{"compound": "Ni2Si", "space_group": "Pnma", "system": "dissolved Sb, rich limits set by the pure elements or spontaneous vacancies, ignoring other compounds", "method": "r²SCAN", "remark": "this method missed its lab check; this route is in doubt", "equilibrium activation energy of diffusion by Ni vacancies, from its most stable site (Ni-rich) [eV]": 5.73, "equilibrium activation energy of diffusion by Ni vacancies, from its most stable site (Si-rich) [eV]": 2.57}